Computed values

Crystal & Symmetry & Case & Method & Remark & Result \\
\hline
LiNbO3-type lithium tantalate & - & substitutional Ag impurity at the Ta site & r²SCAN & - & net atomic charge of Ag from Bader analysis, defect charge state +4 1.38 e; net atomic charge of Ag from Bader analysis, defect charge state 0 1.61 e; net atomic charge of Ag from Bader analysis, defect charge state -1 1.47 e; net atomic charge of Ag from Bader analysis, defect charge state -2 1.33 e; net atomic charge of Ag from Bader analysis, defect charge state -3 1.09 e; net atomic charge of Ag from Bader analysis, defect charge state -4 0.73 e \\
fluorinated bixbyite Y2O3(111), with 9.3 F per nm² & - & etch step *YF2 + *O + HF(g) + H2O(g) → *YF2-F + *O-H + H2O(g) (HF splitting its H-F bond over YF2 and O, with H2O as the proton's relay), at a site with one Y that starts bonded to O at 2.20, O at 2.22, O at 2.28, O at 2.33, F at 2.29 and F at 2.38 Å, 1.94 nm² cell & r2SCAN+rVV10 & the surface has many forms, and lower ones may exist & d(Y–F) of the new bond in the product 2.09 Å; d(O–H) of the new bond in the product 0.99 Å \\
amorphous multicomponent oxide with In, Ga and Zn cations in a mole ratio of 2:3:1 & - & O atom (bonded to 2 In and 1 Ga; to 3 In and 1 Ga without the defect; 2.07 Å from the defect) at an O vacancy (charge +2; the missing O was bonded to 3 In and 1 Ga; nearest metals In at 2.4 Å, In at 2.4 Å, In at 2.5 Å, Ga at 2.6 Å and Ga at 2.6 Å) & HSE06 on r2SCAN geometries & such values missed their lab check; a learned potential made the glass; includes a lasting rearrangement of the glass & ¹⁷O quadrupole coupling C_Q (eQV_zz/h) 5.35 MHz \\
amorphous multicomponent oxide with In, Ga and Zn cations in a mole ratio of 1:1:2 & - & O atom (neighbours Zn at 1.95 Å (which has 4 O), In at 2.16 Å (5 O), In at 2.17 Å (5 O); 3.26 Å from the defect) at an O vacancy with one H 3.6 Å away (charge 0; as H on metal; the missing O was bonded to 1 In, 1 Ga and 2 Zn; the metals nearest to the vacant site are In at 2.0 Å, In at 2.0 Å, Zn at 2.1 Å, Ga at 2.6 Å and Zn at 3.3 Å) & LAK on r2SCAN geometries & not checked against measurements; a learned potential made the glass; it may ionize in a larger cell; this form is never the stable one in HSE06 & A_iso(¹⁷O) -80.0 MHz; ¹⁷O HFC tensor principal value of least magnitude -72.0 MHz; ¹⁷O HFC tensor principal value of intermediate magnitude -72.0 MHz; principal ¹⁷O hyperfine coupling constant of largest magnitude -96.0 MHz \\
the aqueous equilibrium [WO2(C2O4)(OH)2]²⁻ + C2H2O4 ⇌ [WO2(C2HO4)(C2O4)(OH)]²⁻ + H2O & - & ligand, in any protonation state: oxalate & r2SCAN-D4/SMD//B3LYP-D4 with 12 explicit outer waters & not checked against measurements, and ωB97M-V/SMD's mean absolute error on binding constants is 2.5 log units & logarithm of the equilibrium constant (log_10 K) at 25 °C -1.2 \\
SiH3CH3 adsorbed on Si-terminated CoSi2(111) precovered with 6.3 CH2CHCH2 per nm² & - & 1.12 nm² cell & rev-vdW-DF2 & this method missed its lab check on clean surfaces; the surface itself rearranges; the search may have missed a lower arrangement of the layer & chemisorption or physisorption energy (negative if bound) -0.34 eV; ΔΔE_ads vs. clean surface (positive = weaker binding) -0.06 eV \\
Au (gold) & #225 & Si substituting for Au at the (111) coherent twin boundary & r2SCAN (VASP) & this method missed its lab check & change in fault energy per 1% of sites, estimated for a dilute random solid solution -1.4 mJ/m² \\
SiMe3(NHSiMe3) adsorbed on bare rutile SnO2(110) & - & coverage 0.78 per nm², reacted: split into SiC3H10N (on O) and SiC3H9 (on O), 1 Si-C and 1 Si-N bonds opened and 1 C-N bond formed & rev-vdW-DF2//r2SCAN+rVV10 & not checked against measurements; electrons probably enter the slab's conduction band, so it's sensitive to the cell and method; depends on the slab's thickness; other products may be lower & E_ads for reactive adsorption from the gas phase (negative if exothermic) -3.31 eV \\
wurtzite-phase Al0.67Sc0.33N (0001) layer between two grounded Ru (0001) contacts & - & 8 cation planes thick, ordered alloy with zigzag chains of the rarer cation, hcp Ru strained to fit the film, abrupt single-domain model, with 1/3 N added for each outermost cation at its top interface, polarized away from the top interface & LDA on r2SCAN+rVV10 geometries & the same calculation in HSE06 missed its lab check & Φn (P pointing away from the interface) 1.61 eV; EC − EF at the interface that the polarisation points towards 1.35 eV; hole injection barrier at the electrode from which the polarization points away 1.09 eV; hole injection barrier at the electrode to which the polarization points 1.35 eV \\
Ge (germanium) & - & Ga on a lattice site complexed with Si on a lattice site, experimental lattice constants, q = -1 & r²SCAN & such values missed their lab check; one k-point can split like atoms by about 0.3 eV & Ge 2p core-electron binding energy shift ΔCEBE referenced to defect-free bulk (initial-state model, mean of 3 atoms at a distance of 3.0 Å from the defect centre) -0.27 eV; Ge 2p core-electron binding energy shift ΔCEBE referenced to defect-free bulk (initial-state model, mean of 3 atoms at a distance of 3.1 Å from the defect centre) -0.55 eV; Ge 2p core-electron binding energy shift ΔCEBE referenced to defect-free bulk (initial-state model, mean of 4 atoms at a distance of 4.1 Å from the defect centre) -0.17 eV; initial-state Ge 2p core-level binding energy shift relative to the pristine crystal, averaged over 3 atoms at 4.2 Å from the defect center (lower value of 2 inequivalent site types at that distance) -0.25 eV; Ge 2p BE(defective) − BE(pristine), initial state only, 2-atom mean for the higher-valued of 2 kinds of site at 4.2 Å from the defect centre -0.17 eV \\
polar orthorhombic (Pca21) HfO2 with Nd on 6.25% of the cation sites and compensating vacancies on 1.56% of the O sites & - & (111) film at 0% biaxial strain, one quasi-random Hf30Nd2O63 cell, lowest unconstrained path found for polarization reversal in 32 formula units & LDA & not checked against measurements & switching barrier Eb 46.3 meV per formula unit \\
W(001)/Hf0.5Zr0.5O2 (orthorhombic)/W(001) + 6.0 O/nm² & - & O atom (bonded to 1 Si at 1.65 Å, 2 Hf at 2.35 to 2.54 Å and 1 Zr at 2.40 Å; bonded to the added Si; 4.1 Å into the orthorhombic Hf0.5Zr0.5O2 from the electrode's outer plane that the polarization points towards) at Si on Zr's site (3.5 Å into the orthorhombic Hf0.5Zr0.5O2 from the electrode's outer plane that the polarization points towards) in a stack & LAK ΔSCF on r2SCAN geometries & atoms' shifts narrowly missed their lab check; one small model of the interface; the stack has a lower, rebuilt form; atoms move off their sites; the shift's zero is unsure by a few tenths of an eV & O 1s CLS referenced to the mean line 3 to 5.5 Å from the electrode in the orthorhombic Hf0.5Zr0.5O2 without the defect 1.80 eV \\
antiferrodistortive STO & - & substitutional Pt impurity at the Ti site, charge -1, spin 1/2, about C1 symmetry, nucleus: Ti with 6 O at 1.81 to 2.06 Å, 3.94 Å from the atom with the most spin & r2SCAN on HSE06 geometries & not checked against measurements; some of the distortion may be the host's own & quadrupole coupling constant eQV_zz/h for titanium-47 -32.1 MHz \\
additional palladium atom in the amorphous Ru37Ta37N26 matrix & - & relaxation started from the biggest holes in the network, averaged over sites & r²SCAN & not checked against measurements; a learned potential made the glass & solution energy relative to bulk Pd 0.86 eV \\
hydroxylated α-cristobalite SiO2(101) (single silanols, 4.9 OH/nm²) & - & reaction O-InEt2* + H2O → O-InEt(OH)* + C2H6 (co-reactant's ligand exchange; following O-H* + InEt3 → O-InEt2* + C2H6; the grafted In is bonded to one O and one OH of the surface), slab area 1.63 nm² per cell & HSE06-D3(BJ)//r2SCAN+rVV10 & - & lowest unoccupied orbital energy of the slab on the vacuum scale after the step, once any gaseous product has left -1.86 eV \\
Ga vacancy near the interface between Al2O3 and Ga-terminated GaAs(001) & - & at 3.2 Å into GaAs off interface 1, the cation-terminated GaAs (001) upper face bordering Al2O3, with bonds to 4 As & HSE06 & one site in one model; the defect moves or rebonds away from this site & net spin moment, q = +2 1 μ_B; smallest As-As interatomic distance across the vacant site (charge state +2) 2.55 Å; peak single-atom spin from Hirshfeld population analysis, on As, in the +2 charge state 0.21 μ_B \\
Ta(CH3)3Cl2 on Al-terminated Al3Ta(110) with 3.6 preadsorbed CH3CH(CH2)CH3 per nm² & - & cell cross-section 1.4 nm^2 & rev-vdW-DF2 & - & r(Ta–C) within the adsorbate 2.15 Å; longest tantalum-chlorine bond length in the adsorbate 2.33 Å \\
ZnO (zinc(II) oxide) & - & substitutional Tc impurity at the Zn site, overall spin moment 2 μB when the defect charge is +3, 1 μB when it is +2 & HSE06 + one-dimensional multiphonon theory & the spin is unsure; from an extrapolated curve; other routes probably dominate; depends on where the coupling is taken; such values missed their lab check badly, and real capture can be far faster & direct MPE electron capture cross section at 300 K (initial charge +3) 1e-16 cm²; direct MPE electron capture cross section at 150 K (initial charge +3) 1.6e-16 cm²; direct MPE electron capture cross section at 450 K (initial charge +3) 8.1e-17 cm²; electron capture coefficient Cn at 300 K by direct multiphonon capture, initial charge state +3 2.4e-09 cm³/s; apparent activation energy for thermally activated electron capture, from σn(T) near 300 K, capture at charge +3 -0.01 eV \\
second transition state in the aqueous oxidation of the Si-H bond of SiF3-H by peracetic acid with HF & - & 3 further explicit waters, etchant at 1 mol/L, its parts already together, multistep oxidation; at this point: Si-F forms and H transfer & B3LYP-D4/C-PCM & - & Si–H_LG distance (LG: leaving group) 1.483 Å; imag. freq. (abs. value) 227 1/cm; length of the partially formed Si-F bond 2.091 Å; angle between the incoming and leaving groups at the reaction center 82 ° \\
h-boron nitride & #194 & substitutional Al impurity at the B site complexed with a substitutional O impurity at the N site, at the measured lattice, charge +1, atom: N with 2 B at 1.40 to 1.42 Å and 1 Al at 1.74 Å, 1.7 Å from the defect & r²SCAN & - & ground-state partial charge on nitrogen from Bader analysis -2.25 e; Bader charge difference Δq of N (defective minus pristine crystal) -0.03 e \\
bare Cu(111) surface & - & C atom (bonded to 3 H and C; one of 2 alike) of intact adsorbed 3-hexyne, θ = 0.67 nm⁻² & PBEsol ΔSCF on r2SCAN+rVV10 geometries & its lab check passed, but had no case like this & C 1s binding energy (referenced to the Fermi level, calibrated to one measured line) 284.48 eV \\
PtAl2 (platinum dialuminide) & #225 & O at an interstitial site, other low-lying O configuration, 3 Al nearest neighbours, Pt atoms displaced from ideal positions, 1.15 Å to nearest ideal Pt site & r²SCAN & - & O Bader charge -1.76 e; oxygen atomic volume V from Bader partitioning 16.0 Å^3 \\
O_i near the interfaces of the HfO2/SiO2/Si(110) stack & - & 4.0 Å into the amorphous HfO2 from interface 3, the second interface of SiO2 with HfO2, bonded to 2 Hf + 1 O at charge 0, bonded to 3 Hf at charge -2, Fermi level at the VBM of Si, against O2 molecules & HSE06 & one site in one model; the defect moves or rebonds away from this site; its depth differs with its charge; not checked against measurements & E_f (q = -2) -2.24 eV \\
amorphous multicomponent oxide with In, Ga and Zn cations in a mole ratio of 2:1:1 & - & Zn atom (bonded to 4 O; 2.53 Å from the defect) at interstitial H (charge +1; as a hydroxyl; nearest metals Zn at 2.5 Å, In at 2.6 Å, Zn at 2.7 Å, Ga at 2.9 Å and Zn at 2.9 Å) & r²SCAN & not checked against measurements; a learned potential made the glass; includes a lasting rearrangement of the glass; without the cell's charged background, about 0.2 eV higher per unit of positive charge; with the core hole its sign may differ & initial-state Zn 1s core-level binding energy shift relative to the Zn average in the defect-free film -0.14 eV; Zn 1s binding energy shift without final-state effects, relative to the same atom in the absence of the defect 0.15 eV \\
bare GaN(10-10) & - & band of the symmetric N-C stretch of CH3 bonded to N (mixed with the rock of CH3 bonded to N; one mode per cell) at the reacting site after the step SiMe3(NMe2) → SiMe3* + NMe2*, 1.0 nm² cell & rev-vdW-DF2 & not checked against measurements; the product may have lower forms & infrared intensity per cell for polarization perpendicular to the surface 12 km/mol \\
ordered Mg0.75Cd0.25Te & #215 & substitutional Sr impurity at the Mg site, ordered alloy & r2SCAN+rVV10 & this charge state isn't settled & shortest Sr–Te separation, defect charge +1 3.14 Å; off-center distance of the Sr dopant, charge state +1 0.35 Å \\
unmodified RuO2 (110) surface & - & ordered monolayer of the sulfonic acid C4H10O3S (R-SO3H → RSO3* + H*, R = butyl, H* on a surface anion), molecular coverage 2.55 nm⁻², 1 per periodic cell & r2SCAN+rVV10 on rev-vdW-DF2 geometries & not checked against measurements; r2SCAN+rVV10's magnetism here may be an artefact & work function of the unfunctionalized surface 5.61 eV \\
Al8Mo3 & #12 & C at an interstitial site complexed with a vacant Al site, V_Al on Wyckoff 4i with nearest neighbor Al at 2.68 Å, β = 101° & RPBE & not checked against measurements & ΔEf relative to the most stable C site (Al-rich limit set by E_f = 0 for a native defect) 2.22 eV; ΔEf relative to the most stable C site (Mo-rich limit set by E_f = 0 for a native defect) 1.33 eV; formation energy above that of the most favorable C site, for chemical potentials at the middle of their allowed range 1.78 eV \\
C (carbon) & #227 & Ge on a lattice site complexed with a C self-interstitial, charge -2, Cs symmetry, further mode above the host's phonon bands: the 2nd highest of 3 calculated, largest on a C with 4 C as neighbours & r²SCAN & the defect has a further local mode, which wasn't calculated & harmonic vibrational frequency 1429 1/cm \\
polar orthorhombic (Pca21) HfO2 with Y on 6.25% of the cation sites and H on 3.12% of the anion sites & - & stress-free, one quasi-random Hf30Y2O62H2 cell & r2SCAN+rVV10 & - & Bader charge of Y (average) 2.23 e; Bader charge of Hf (average) 2.72 e; Bader charge of O (average) -1.37 e; Bader charge of H (average) -0.66 e \\
otherwise H-passivated Si(001)-2×1 surface & - & reaction SiCl4(g) → SiCl3* + Cl* (dissociative adsorption) at neighbouring atoms of two dimers in one row (bare Si and bare Si), periodic surface cell, 2.36 nm² & transition-state theory on RPBE//r2SCAN+rVV10 & r2SCAN+rVV10 missed its lab check on barriers & log₁₀ of the rate of crossing the barrier from the gas, per free site, in s⁻¹, at p = 1 Torr and T = 400 °C -4.6; log₁₀ of the rate of crossing the barrier from the gas, per free site, in s⁻¹, at p = 1 Torr and T = 600 °C -3.0; log₁₀ of the rate of crossing the barrier from the gas, per free site, in s⁻¹, at p = 1 Torr and T = 800 °C -1.9; log₁₀ of the rate of crossing the barrier from the gas, per free site, in s⁻¹, at p = 1 Torr and T = 1000 °C -1.2 \\
amorphous indium-zinc oxide (1:3 In:Zn) & - & Zn atom (bonded to 4 O; 3.43 Å from the defect) at an O vacancy (charge 0; the missing O was bonded to 2 In and 1 Zn; nearest metals In at 2.0 Å, In at 2.1 Å, Zn at 2.6 Å, Zn at 2.8 Å and Zn at 3.4 Å) & r²SCAN & not checked against measurements; a learned potential made the glass; it may ionize in a larger cell; with the core hole its sign may differ & initial-state Zn 1s core-level binding energy shift relative to the Zn average in the defect-free film -0.08 eV; Zn 1s binding energy shift without final-state effects, relative to the same atom in the absence of the defect 0.08 eV \\